Calculated properties

Task: estimate the r2SCAN+rVV10 result for the reaction Si2H6(g) + H* → SiH3* + SiH4(g) (exchange with a surface group; the molecule's Si atom gives one of its own H atoms to the leaving group, and takes the surface's) at a surface Si atom on H-terminated Si(110) (1.25 nm² cell).
Answer: Si-Si distance at the transition state (a bond that the reaction forms) 2.97 Å, Si-H distance at the transition state (a bond that the reaction forms, shorter of two) 1.56 Å, Si-H distance at the transition state (a bond that the reaction forms, longer of two) 2.21 Å, Si-Si distance at the transition state (a bond that the reaction breaks) 2.60 Å, Si-H distance at the transition state (a bond that the reaction breaks, shorter of two) 1.52 Å and Si-H distance at the transition state (a bond that the reaction breaks, longer of two) 1.84 Å